Calculated properties

When H2 adsorbed on Mo(110) precovered with 1.1 C6H6 per nm² (1.75 nm² cell) is calculated with RPBE//rev-vdW-DF2 (remark: the same calculation in rev-vdW-DF2 missed its lab check on clean surfaces; it may split as it lands; the clean surface's cell may differ in width), the E$_{ads}$ − E$_{ads}$(clean surface), positive if weaker is 0.02 eV. When a Zn atom (bonded to 6 O at 2.05 to 2.33 Å) in amorphous In-Ga-Zn oxide (In:Ga:Zn = 4:1:1) (defect-free, quenched sample 1) is calculated with r2SCAN with semicore states (remark: such values missed their lab check; a learned potential made the glass), the ⁶⁷Zn NMR quadrupolar coupling parameter C_Q is 11.4 MHz. When aqueous [Ta(CHO2)(OH)4(H2O)] (octahedral, singlet, ligand bound by 1 carboxyl O; ligand, in any protonation state: formate) is calculated with B3LYP-D4/C-PCM with 12 explicit outer waters, the mean Ta–O_carboxyl distance is 2.173 angstrom, the average tantalum–hydroxide bond distance is 1.922 angstrom, the average tantalum–water bond length is 2.313 angstrom, the H-bond count with outer waters (solute as donor) is 5 and the n$_{HB}$ accepted from outer-shell waters is 5. We ran DFT (LDA) on wurtzite ZnO with Cd on 25% of the cation sites (stress-free, one quasi-random Zn36Cd12O48 cell) (remark: the same calculation in r2SCAN+rVV10 missed its lab check; the gap is narrow, which makes responses unsure) and found that its high-frequency dielectric constant perpendicular to the c axis is 6.52 and its high-frequency dielectric constant parallel to the c axis is 6.30. We ran transition-state theory on HSE06-D3(BJ)//r2SCAN+rVV10 with a ωB97M-V cluster correction on the etch step (*O)3Si(OCH3) + HCl(g) → (*O)2SiCl(OCH3) + *OH (HCl breaking the Si-O back bond) on α-cristobalite SiO2(101) with 4.9 single silanols per nm² (1.63 nm² cell) (remark: r2SCAN+rVV10 missed its lab check on barriers) and found that its common logarithm of the rate in s⁻¹ per empty site for crossing the barrier from the gas at 1 Torr and 25 °C is -20.1, its common logarithm of the rate in s⁻¹ per empty site for crossing the barrier from the gas at 1 Torr and 250 °C is -10.5, its common logarithm of the rate in s⁻¹ per empty site for crossing the barrier from the gas at 1 Torr and 600 °C is -5.3, its log10 of the rate constant in s⁻¹ for reaction from the adsorbed state at 25 °C is -15.9, its log10 of the rate constant in s⁻¹ for reaction from the adsorbed state at 250 °C is -3.7 and its log10 of the rate constant in s⁻¹ for reaction from the adsorbed state at 600 °C is 2.8. When an extra Sn atom in amorphous Al2O3 (charge +3, Fermi level at mid-gap, mean over cells' lowest sites) is calculated with DD-PBE0 on r2SCAN geometries (remark: not checked against measurements; a learned potential made the glass), the insertion energy relative to an isolated Sn atom is -1.30 eV. We ran HSE06 on r2SCAN geometries on a Zn atom (neighbours O at 1.92, 1.94 and 1.97 Å; nearest metal Ga at 3.10 Å; 4.38 Å from the defect) at an O vacancy (charge +1; the missing O was bonded to 3 Ga and 1 Zn; nearest metals Ga at 1.6 Å, Zn at 2.2 Å, Ga at 2.5 Å, Ga at 2.5 Å and Ga at 3.2 Å) in amorphous Ga-Zn mixed oxide with a molar Ga-to-Zn ratio of 5:1 (remark: a learned potential made the glass; this form is never the stable one in HSE06) and found that its atomic s spin population ρ$_s$ in the PAW sphere is 0.008 electrons, its p-electron spin moment of the atom within its PAW sphere is 0.005 electrons and its n$_d$↑ − n$_d$↓ in the atom's PAW sphere is 0.001 electrons. When the aqueous Ge–Si cleavage reaction between HF$_2$⁻ and Ge(OSiH$_3$)$_3$-SiH$_3$ (a molecular model of SiGe with a native oxide overlayer) (plus 3 explicit H2O, etchant conc. 1 M, proceeding associatively) is calculated with ωB97M-V/C-PCM//B3LYP-D4 (remark: this method missed its lab check; B3LYP-D4 and ωB97M-V disagree, so the saddle may be misplaced; ωB97M-V's barriers for Ge and SiGe are far above those from measured etch rates), the free energy of activation ΔG$_{act}$ (25 °C, max. rise from reactants or any prior minimum) is 171.2 kJ mol⁻¹ and the log10 of the per-bond transition state theory rate in s⁻¹ at 25 °C in 1 M etchant is -17.2. We ran DFT (LDA) on La/Al co-substituted Sr$_4$Ti$_3$O$_{10}$ (Ruddlesden-Popper phase, 2 La replacing Sr and 2 Al replacing Ti in 2 f.u.) (lowest arrangement found, stress-free, space group P1, the ideal Ruddlesden-Popper cell's axes a ≤ b) (remark: not checked against measurements; its symmetry isn't settled) and found that its a-axis lattice constant is 3.809 angstrom, its lattice constant b is 3.809 angstrom, its length of lattice vector c is 27.652 angstrom, its volume per formula unit is 200.55 Å³ and its ⟨B–X–B⟩ angle (B = octahedral cation, X = bridging anion) is 173.0 °. We ran DFT-HSE06 on the iron interstitial (Fe$_\text{i}$) in 4H-silicon carbide (P6$_3$mc) (4H polytype, charge 0, spin 1, about C3v symmetry, nucleus: C with 4 Si at 1.88 to 1.89 Å, 4.63 Å from the atom with the most spin, mean of 3 alike) and found that its ¹³C hyperfine tensor eigenvalue with the smallest absolute value is 3.12 MHz, its middle principal component of the carbon-13 HFC tensor (ordered by magnitude) is 3.18 MHz, its principal ¹³C hyperfine coupling constant of largest magnitude is 5.33 MHz and its core contribution to A$_{iso}$(¹³C) is -0.52 MHz. When a Ga atom (bonded to 4 O; 2.92 Å from the defect) at interstitial H (charge +1; as a hydroxyl; nearest metals Zn at 2.5 Å, Zn at 2.6 Å, In at 2.7 Å, In at 2.8 Å and Ga at 2.9 Å) in amorphous 1:1:2 indium-gallium-zinc oxide is calculated with DFT-r2SCAN (remark: such values missed their lab check; a learned potential made the glass; includes a lasting rearrangement of the glass), the nuclear quadrupole coupling constant C_Q of ⁷¹Ga is 18.8 MHz and the electric field gradient asymmetry parameter is 0.46. We ran RPBE ΔSCF on r2SCAN+rVV10 geometries on a C atom (in C3H7Si; bonded to 3 H and C) of reacted Si(nPr)Cl3 (split into C3H7Si (on W) and 3 × Cl (on W)) on W(110) (clean surface) (θ = 0.88 nm⁻²) (remark: its lab check passed, but had no case like this; other products may be lower; a charge-transfer final state, so the main line may lie higher) and found that its binding energy of the C 1s photoemission line (zero at the Fermi level, calibrated using one measured line) is 284.59 eV. When water attack facilitated by HF(aq) on the SiN_x model cluster Si(NHSiH$_3$)$_3$-NH$_2$ with rupture of the Si–N bond (plus 3 explicit H2O, etchant conc. 1 M, proceeding associatively) is calculated with ωB97M-V/SMD//B3LYP-D4 (remark: this method missed its lab check; ωB97M-V's Si-N barriers are far below those from measured etch rates), the overall free-energy barrier ΔG‡ (25 °C, largest climb from the reactants or any earlier minimum, even an off-pathway one) is 81.8 kJ mol⁻¹, the log10 of the per-bond transition state theory rate in s⁻¹ at 25 °C in 1 M etchant is -1.5 and the log_10 of the per-bond second-order Eyring rate constant (M⁻¹ s⁻¹) at 25 °C in the dilute limit is 6.0. We ran r2SCAN on r2SCAN+rVV10 geometries on a surface Ti atom (bonded to 8 Si, and to F of the adsorbate; 0.1 Å above the adsorbate-free surface's top heavy atom; one of 2 alike) beside reacted F2 (split into 2 × F (on Ti)) on bare C54-TiSi2(001) (coverage 0.64 per nm²) (remark: the thin slab distorts; the surface is metastable, as it has a lower form; other products may be lower) and found that its Bader charge on Ti in the ground state is 1.50 e and its Q$_{Bader}$ of Ti (final state, incl. core-hole charge) is 1.09 e. We ran PBEsol on r2SCAN geometries on glide on (111) with slip vector 1/6[11$\bar{2}$] in indium arsenide (F$\bar{4}$3m) (glide set, ε$_⊥$ = +3% (tension positive), work against the corresponding fixed normal stress included) (remark: not checked against measurements) and found that its unstable stacking energy, atoms relaxed only perpendicular to the fault plane is 931 mJ/m² and its generalised stacking fault energy at complete slip, with relaxation restricted to the normal direction is 31.5 mJ/m². We ran r2SCAN+rVV10//rev-vdW-DF2 on Hacac adsorbed on Pt(111) (Hacac: acetylacetone (enol)) (remark: the same calculation in rev-vdW-DF2 missed its lab check on binding energies) and found that its adsorption Gibbs free energy ΔG$_{ads}$(T, p) at T = 200 °C and p = 10 Pa, harmonic approximation is -0.18 eV, its adsorption Gibbs free energy ΔG$_{ads}$(T, p) at T = 300 °C and p = 10 Pa, harmonic approximation is 0.12 eV and its adsorption Gibbs free energy ΔG$_{ads}$(T, p) at T = 400 °C and p = 10 Pa, harmonic approximation is 0.43 eV.